Formula  Space group  Case  Theory  Formation energy [eV]
tetragonal ScIr2NiB  No. 123  neutral v(B), 30 atoms per supercell, pure elements as reference  PET-OMat-S (machine-learned potential)  0.27